Calculated properties

compound	symmetry	system	theory	remark	result
AlN (aluminum nitride)	-	pair made of carbon substituting for nitrogen and zinc substituting for aluminum, charge 0, atom: Zn with 3 N at 1.96 Å and 1 C at 2.24 Å, part of the defect	HSE06 ΔSCF on r²SCAN geometries	such values missed their lab check, which had only other elements; the ground state's spin is unsure	core-level Zn 2p binding-energy shift (relative to Zn on Al's site at charge -1) 1.43 eV
ZnTe (zinc telluride)	-	phosphorus substituting for tellurium, q = -1, without phonon-carrier scattering	r²SCAN + T-matrix and Boltzmann transport	this method missed its lab check on dopants that give free carriers; the defect's scattering is probably a little low	lattice thermal conductivity at 300 K (1e17 defects/cm³) 18.1 W/(m K); lattice thermal conductivity at 300 K (1e18 defects/cm³) 18.0 W/(m K); lattice thermal conductivity at 300 K (1e19 defects/cm³) 17.5 W/(m K); lattice thermal conductivity at 300 K (1e20 defects/cm³) 14.3 W/(m K); lattice thermal conductivity at 300 K (1e21 defects/cm³) 6.89 W/(m K)
θ-alumina	-	pair made of hafnium substituting for aluminum and magnesium substituting for aluminum, lowest-energy structure taken separately for each charge	HSEsol	not checked against measurements	relaxation volume (charge 0) 15.3 Å³; slope of the formation energy with tensile biaxial strain in the (001) plane (charge 0) -294 meV/%; slope of the formation energy with tensile strain under uniaxial stress along [100] (charge 0) -70 meV/%
Ir (iridium)	No. 225	tungsten replacing iridium at the 60-degree (1/2)⟨110⟩ dislocation, slip vector 1/2⟨110⟩ on (111), line sense along ⟨110⟩, one defect per 8.1 Å of dislocation length	PBEsol	the same calculation in r2SCAN missed its lab check in other metals	binding energy to the dislocation (positive if they attract) 0.40 eV
amorphous In-Ga oxide (In:Ga = 3:1)	-	O atom (bonded to 3 In and 1 Ga at 1.82 to 2.44 Å), defect-free, quenched sample 8	r²SCAN	such values missed their lab check; a learned potential made the glass	quadrupole coupling C_Q of ¹⁷O 2.96 MHz; field-gradient asymmetry η 0.56
amorphous InZnO_x (In/Zn = 5/1)	-	O atom (bonded to 4 In at 2.17 to 2.40 Å), undefected host, quenched structure no. 3	HSE06 on r²SCAN geometries	such values missed their lab check; a learned potential made the glass	quadrupole coupling C_Q of ¹⁷O 3.41 MHz
polar orthorhombic (Pca21) Hf0.5Zr0.5O2 with Sc on 9.38% of the cation sites and V on 9.38% of the cation sites	-	zero external stress, random alloy modelled by one Hf13Zr13Sc3V3O64 SQS	PBEsol	not checked against measurements	lattice constant a 5.267 Å; lattice constant b 5.000 Å; lattice constant c 5.044 Å
Mg at the Σ3 (111) symmetric tilt boundary about [1-10] in bcc W	-	substituted for W, areal solute concentration 1.44 atoms/nm²	LAK + Landauer transport	the same calculation in r2SCAN missed its lab check on pure metals' clean boundaries; may not be converged	specific resistance added to the clean boundary's -0.010 fΩ m²; specific resistance 1.66 fΩ m²; mean electron reflection probability 55.1 %; Landauer conductance per area 0.3313 ×10¹⁵ S/m²
a (111) superlattice of perovskite CaTiO3 and CaZrO3	-	3 and 1 cation planes in turn, stress-free, space group P21/c, pseudocubic axes a ≤ b ≤ c, single domain at 0 K and fixed strain	PBEsol	the same calculation in r2SCAN+rVV10 missed its lab check; r2SCAN+rVV10 overestimates undoped CaTiO3's permittivity	permittivity between fields of ±1 MV/cm (normal to the layers) 123; polarization induced by 1 MV/cm (normal to the layers) 10.83 μC/cm²; energy density stored at 1 MV/cm (normal to the layers) 5.12 J/cm³
bare Pt(111)	-	surface Pt atom (bonded to H and 9 Pt; level with the adsorbate-free surface's top heavy atom; one of 5 alike) beside reacted SiH4 (split into SiH (on Pt) and 3 × H (on Pt)), coverage 0.94 per nm²	r²SCAN on r²SCAN+rVV10 geometries	other products may be lower	Bader charge of Pt (ground state) -0.02 e; Bader charge of Pt (with the core hole, counting its charge) 0.04 e; range of the initial-state Pt 4f7/2 shifts over the like atoms (highest less lowest) 0.10 eV
α-cristobalite SiO2(101) with a single-silanol surface concentration of 4.9 × 10¹⁴ cm⁻²	-	reaction O-W(NtBu)2(NMe2)* + N2H4 → O-W(NtBu)2(NHNH2)* + HNMe2 (co-reactant's ligand exchange; following O-H* + W(NtBu)2(NMe2)2 → O-W(NtBu)2(NMe2)* + HNMe2; the grafted W is bonded to one O of the surface), 1.63 nm² surface cell	r²SCAN+rVV10	-	H-N distance at the transition state (a bond that the reaction forms) 1.33 Å; W-N distance at the transition state (a bond that the reaction forms) 2.20 Å; N-H distance at the transition state (a bond that the reaction breaks) 1.26 Å; W-N distance at the transition state (a bond that the reaction breaks) 2.19 Å; lower bound on the transition state's imaginary frequency 1167 cm-1
amorphous oxide with a metal composition of In:Ga:Zn = 3:1:2	-	O atom (bonded to 3 In and 1 Zn; 2.91 Å from the defect) at an O vacancy holding one H (charge +1; as H on metal; the missing O was bonded to 3 In and 1 Ga; nearest metals Ga at 1.9 Å, In at 2.2 Å, In at 2.3 Å, In at 2.7 Å and Zn at 3.0 Å)	r²SCAN	not checked against measurements; a learned potential made the glass; without the cell's charged background, about 0.2 eV higher per unit of positive charge; with the core hole its sign may differ	initial-state O 1s binding-energy shift (relative to its element's mean in the defect-free film) 0.13 eV; initial-state O 1s binding-energy shift (relative to the same atom without the defect) 0.14 eV